{"compound": "Ag4BaMg6", "space_group": "#187", "system": "neutral Ag on the Mg site (12-fold site), 33-atom cell, from the pure elements", "method": "DFT-HSE06", "remark": "doubtful: it includes the strain energy of another functional's geometry", "formation energy [eV]": 0.10}
{"compound": "Al5As3Ga3P5", "space_group": "#8", "system": "neutral vacancy on the Ga sublattice (site 3 of 3), 32-atom cell, from the pure elements", "method": "r²SCAN+D3(BJ)", "remark": "doubtful: it includes the strain energy of another functional's geometry", "formation energy [eV]": 4.23}
{"compound": "AsI5Pb4", "space_group": "#2", "system": "neutral vacancy on the Pb sublattice (next to 1 As and 5 I), 30-atom cell, from the pure elements", "method": "MS-PBEl", "remark": "doubtful: it includes the strain energy of another functional's geometry", "formation energy [eV]": 1.82}
{"compound": "CdSe2Sn", "space_group": "#2", "system": "neutral vacancy on the Sn sublattice (site 1 of 2), 24-atom cell, from the pure elements", "method": "DFT-r2SCAN", "remark": "doubtful", "formation energy [eV]": 0.54}
{"compound": "I2NbSe2", "system": "neutral vacancy on the Nb sublattice in a sheet, 30-atom cell, from the pure elements", "method": "MACE-MPA-0+D3(BJ) (machine-learned potential)", "formation energy [eV]": 3.31}
{"compound": "CuVZn6", "space_group": "#123", "system": "neutral vacancy on the vanadium sublattice, 32-atom cell, from the pure elements", "method": "DFT-r2SCAN", "remark": "doubtful", "formation energy [eV]": -0.12}
{"compound": "Ba2LaRuO6", "space_group": "P-1", "system": "neutral O vacancy (site 3 of 3), 30-atom cell, from the pure elements", "method": "MACE-MPA-0 (machine-learned potential)", "remark": "not the ground state", "formation energy [eV]": 3.57}
{"compound": "AlN6Sc2Y3", "space_group": "#12", "system": "neutral Sc on the Y site (site 2 of 2), 36-atom cell, from the pure elements", "method": "vdW-DF-C09", "remark": "doubtful: it includes the strain energy of another functional's geometry", "formation energy [eV]": -0.42}
{"compound": "Al3InP4", "space_group": "#6", "system": "neutral H interstitial, 32-atom cell, from the pure elements", "method": "PBEsol+D3(BJ)", "remark": "doubtful: it includes the strain energy of another functional's geometry", "formation energy [eV]": 1.37}
{"compound": "Hf5Ga2Sb", "space_group": "Fmmm", "system": "neutral Sb-on-Ga antisite, 32-atom cell, from the pure elements", "method": "DFT-HSE06", "remark": "doubtful: it includes the strain energy of another functional's geometry", "formation energy [eV]": -0.44}
{"compound": "Ag3Se8SnY3", "space_group": "#166", "system": "neutral vacancy on the Y sublattice, 30-atom cell, from the pure elements", "method": "GAM", "remark": "doubtful: it includes the strain energy of another functional's geometry", "formation energy [eV]": 5.02}
{"compound": "As7Ga8P", "space_group": "#42", "system": "neutral As on the Ga site (site 2 of 4), 32-atom cell, from the pure elements", "method": "DFT-HSE06", "remark": "doubtful: it includes the strain energy of another functional's geometry", "formation energy [eV]": 2.64}
{"compound": "Ba2Sr7", "space_group": "#164", "system": "neutral vacancy on the Sr sublattice (next to 3 Ba and 5 Sr), 36-atom cell, Ba-rich", "method": "MACE-MPA-0 (machine-learned potential)", "formation energy [eV]": 0.74}
{"compound": "Cd4S3Se2Zn", "space_group": "#8", "system": "neutral vacancy on the Cd sublattice (site 2 of 4), 30-atom cell, from the pure elements", "method": "DFT-HSE06", "remark": "doubtful: it includes the strain energy of another functional's geometry", "formation energy [eV]": 3.74}
{"compound": "Hf2Ni4Sb4Zr", "space_group": "#121", "system": "neutral vacancy on the Ni sublattice, 33-atom cell, from the pure elements", "method": "r²SCAN+rVV10", "remark": "doubtful: it includes the strain energy of another functional's geometry", "formation energy [eV]": 1.40}
{"compound": "MgPb7Se8", "space_group": "P-1", "system": "neutral Pb-on-Se antisite (site 3 of 4), 32-atom cell, from the pure elements", "method": "MACE-MPA-0 (machine-learned potential)", "formation energy [eV]": 2.42}